A substitutional Ta impurity at the Sn site next to a Sn vacancy in cassiterite (tin(IV) oxide) (charge -2, spin 1/2, about C1 symmetry, nucleus: Sn with 6 O at 1.97 to 2.10 Å, 5.07 Å from the atom with the most spin) was studied in DD-PBE0 on HSE06 geometries (remark: the isotropic part lacks core polarization), where its Fermi contact term of the ¹¹⁹Sn hyperfine interaction equals 13.5 MHz and its axial component b of the tin-119 hyperfine tensor (A∥ = A_iso + 2b) equals -0.96 MHz.